Simulation summary

When calcium at the hafnium position paired with tantalum at the hafnium position in monoclinic hafnium oxide (P2_1/c) (charge -2, spin 1/2, about C1 symmetry, nucleus: Hf with 7 O at 2.04 to 2.24 Å, 3.58 Å from the atom with the most spin) is calculated with PBEsol on HSE06 geometries (remark: hardly checked against measurements for such a metal; the isotropic part lacks core polarization), the A_iso(¹⁷⁷Hf) is 4.50 MHz and the ¹⁷⁷Hf anisotropic hyperfine parameter b (A∥ = a + 2b) is -0.24 MHz.